r2SCAN gives Cu2MgSnTe4(112) surface (I-4) (remark: may be polar) a surface energy of 0.38 J/m².

the study of a defect in HSE06 (with r²SCAN's lattice and size correction) gives Co in an interstitial position in BeZnSi2P4 (I-4) a defect's donor level by HSE06, below the conduction-band bottom of 0.76 eV and a defect's deepest level by HSE06, from the nearer band edge of 0.76 eV.

r²SCAN+rVV10 gives AgPN2 (I-42d) a density of 6.33 g/cm³, an energy above competing phases of 86 meV/atom and a cohesive energy of 4.30 eV/atom.

r2SCAN gives CaBi2O4(001) surface (C2/m) an ionization energy of 5.81 eV.

r2SCAN predicts that Ni5RhIn3PbSn2 (Pmm2) has a volume of 17.7 Å³ per atom.

r2SCAN predicts that Cs2SnGe3O9 (P63/m) (remark: no self-trapped carrier was found) has an electron self-trapping energy of 0.00 eV and a self-trapping energy of an electron on a metal or metalloid of 0.00 eV.

r²SCAN+rVV10 gives CaCu4P2 (P42/mnm) a shear modulus of 64 GPa and a Young's modulus of 162 GPa.

HSE06+MBD-FI gives titanium trisulfide (P21/m) (scheme: MBD-FI, parts: layers) an exfoliation energy in HSE06+MBD-FI of 17.2 meV/Å².